First-principles data

crystal & symmetry & case & functional & remark & result \\
\hline
LaAlO & P4/nmm & +1% biaxial strain in the (001) plane & DFT-PBEsol & - & density of states within about 0.2 eV of the Fermi level 0.547 states/eV per atom; energy relative to the unstrained cell 1.421 meV/atom; mean in-plane stress, positive in tension 1.096 GPa \\
Ti$_{5}$V$_{2}$ & R-3m & - & DFT-r2SCAN & - & density of states within about 0.2 eV of the Fermi level 1.234 states/eV per atom \\
BaSrNiSbO6 & F-43m & +2% biaxial strain in the (001) plane, other dimensions held & SCAN+rVV10 & - & density of states within about 0.2 eV of the Fermi level 0.169 states/eV per atom \\
LuHgPb & P6$_{3}$/mmc & - & DFT (LDA) & - & density of states within about 0.2 eV of the Fermi level 0.350 states/eV per atom \\
Ta$_{4}$RhFe$_{3}$ & P4/mmm & +2.25% shear strain between [100] and [001] & DFT-PBEsol & - & density of states within about 0.2 eV of the Fermi level 0.902 states/eV per atom; spin polarisation near the Fermi level 37.71 %; largest spin moment on one atom 1.340 μB; energy relative to the unstrained cell 1.435 meV/atom; shear stress 1.431 GPa \\
UFeGa & P-62m & +2.4% uniaxial strain along [0001] & DFT-PBEsol & - & density of states within about 0.2 eV of the Fermi level 1.700 states/eV per atom; spin polarisation near the Fermi level 31.02 %; largest spin moment on one atom 0.806 μB; energy relative to the unstrained cell 4.036 meV/atom; uniaxial stress, positive in tension 3.175 GPa \\
1T-CrTe$_{2}$ & P-3m1 & - & DFT (LDA) & - & density of states within about 0.2 eV of the Fermi level 0.500 states/eV per atom; mean Fermi velocity 5.111 10⁵ m/s; spin polarisation near the Fermi level 56.91 %; largest spin moment on one atom 2.329 μB \\
monoclinic BaBiO$_{3}$ & C2/m & +1.5% uniaxial strain along [001] & WC & - & density of states within about 0.2 eV of the Fermi level 0.093 states/eV per atom; energy relative to the unstrained cell 1.757 meV/atom; uniaxial stress, positive in tension 2.247 GPa \\
GeC & P3m1 & -2% biaxial strain in the (0001) plane & DFT (LDA) & - & density of states within about 0.2 eV of the Fermi level 0.185 states/eV per atom \\
NbCo3Al2 & P4/mmm & - & TM & - & density of states within about 0.2 eV of the Fermi level 0.498 states/eV per atom \\
Nb$_{3}$P$_{2}$ & P4/mbm & on the lattice of Nb3B2 & r2SCAN+SOC & - & density of states within about 0.2 eV of the Fermi level 0.508 states/eV per atom \\
NbWMoS6 & P3m1 & +1.5% uniaxial strain along [11-20] & GFN1-xTB (tight binding) & doubtful: it relaxed to a cell whose proportions differ from the given one's by over 8% & density of states within about 0.2 eV of the Fermi level 0.503 states/eV per atom; energy relative to the unstrained cell 1.723 meV/atom; uniaxial stress, positive in tension 2.057 GPa \\
gamma-MoC & P-6m2 & - & DFT (LDA) & - & density of states within about 0.2 eV of the Fermi level 0.209 states/eV per atom; mean Fermi velocity 5.802 10⁵ m/s \\
RbAg$_{3}$I$_{6}$ & Cmmm & - & OFR2 & - & density of states within about 0.2 eV of the Fermi level 0.405 states/eV per atom \\
Co$_{3}$CuTi$_{2}$ & P3m1 & at 4.5 GPa & DFT-PBEsol & - & density of states within about 0.2 eV of the Fermi level 1.177 states/eV per atom; spin polarisation near the Fermi level -32.39 % \\
HgGe$_{3}$C$_{2}$ & P3m1 & - & SCAN & - & density of states within about 0.2 eV of the Fermi level 0.275 states/eV per atom \\